Formula, Symmetry, Theory, Mean atomic volume [Å³ per atom]
Cs2CuHg2O4, "P2_1/m, No. 11", r2SCAN+rVV10, 22.0